First-principles data

[RPBE on r²SCAN geometries] aluminium fluoride, aluminum recoil atom, α-AlF₃, CN = 6 (F), 176 atoms, 0 K, knock-on along the Miller–Bravais direction [1 -0.81 -0.19 0.09], 38° from the closest bond, miss distance 1.0 Å to the F atom 3.4 Å in front, one MD run with 42.8 eV PKA energy (remark: not checked against measurements): potential energy over the perfect crystal's (at the trajectory's highest frame) = 28.38 eV
[HSE06] amorphous SiO₂ with an orthorhombic Hf₀.₅Zr₀.₅O₂(100) overlayer, Hf atom (bonded to 2 F at 1.92 to 2.14 Å and 4 O at 1.95 to 2.25 Å; bonded to the added F; 0.9 Å into the orthorhombic Hf0.5Zr0.5O2 from the interface) at an O vacancy with added 2 F (charge 0; at the interface) in a stack (remark: one small model of the interface; the alloy is an ordered stand-in): intrinsic-atomic-orbital (IAO) charge of Hf (ground state) = 1.64 e